[DFT (PBEsol)] KSmSe2 [R-3m, no. 166], 1 GPa: lowest optical phonon at the zone centre (negative if imaginary) = 102.6 cm⁻¹
[r2SCAN meta-GGA] ordered Hf0.5Zr0.5RuSb [P-4m2, no. 115], -1.2% [110] uniaxial strain: lowest optical phonon at the zone centre (negative if imaginary) = 88.93 cm⁻¹
[HSE03] Ru2PtAl3 [Cmmm, no. 65], 4.5 GPa: lowest optical phonon at the zone centre (negative if imaginary) = 116.6 cm⁻¹
[r2SCAN meta-GGA] YMoSi [P4/nmm, no. 129]: lowest optical phonon at the zone centre (negative if imaginary) = 128.5 cm⁻¹
[WC] ZnLaAg2 [R-3m], on the lattice of MgLaAg2: lowest optical phonon at the zone centre (negative if imaginary) = 61.45 cm⁻¹
[PET-OMat-S (machine-learned potential)] Na2CaSnSTe3 [Cm]: lowest optical phonon at the zone centre (negative if imaginary) = 32.46 cm⁻¹
[r²SCAN+D3(BJ)] ordered Sc2S0.5Se1.5Te [R3m, no. 160], with the lattice vectors of In4SSe3Te2: lowest optical phonon at the zone centre (negative if imaginary) = 14.89 cm⁻¹
[r2SCAN meta-GGA] ordered In0.25Ga0.25Al0.5N [P-42m, no. 111], 5 GPa: lowest optical phonon at the zone centre (negative if imaginary) = 164.6 cm⁻¹, mean lattice thermal conductivity at 300 K = 103.4 W/(m K), lattice thermal conductivity across the c axis at 300 K = 112.4 W/(m K), lattice thermal conductivity along the c axis at 300 K = 85.44 W/(m K), mean lattice thermal conductivity at 300 K with a single isotope of each element = 106.0 W/(m K)
[PET-OMAD-S (machine-learned potential)] ordered Be2Ge0.5Sn0.5 [R-3m, no. 166]: lowest optical phonon at the zone centre (negative if imaginary) = -93.88 cm⁻¹
[DFT (PBEsol)] In2GaP3 [P3m1, no. 156]: lowest optical phonon at the zone centre (negative if imaginary) = 47.17 cm⁻¹, mean lattice thermal conductivity at 300 K = 32.80 W/(m K), lattice thermal conductivity across the c axis at 300 K = 33.30 W/(m K), lattice thermal conductivity along the c axis at 300 K = 31.81 W/(m K), mean lattice thermal conductivity at 300 K with a single isotope of each element = 33.33 W/(m K)
[EAM (force field)] TiPd7 [Fm-3m, no. 225]: lowest optical phonon at the zone centre (negative if imaginary) = 75.93 cm⁻¹
[r2SCAN meta-GGA] Ag2YGaSe4 [I-4, no. 82]: lowest optical phonon at the zone centre (negative if imaginary) = 20.59 cm⁻¹